When the reaction Ru(C6H6)(chd) → Ru(C6H6)* + chd (Ru(C6H6)(chd) = (benzene)(1,3-cyclohexadiene)ruthenium) on TiN(111), with a full layer of O in the places of the next N, and H on one O in three (0.93 nm² cell) is calculated with r2SCAN+rVV10 (remark: not checked against measurements), the reaction energy to the fully separated products, referenced to the separated reactants is 1.44 eV.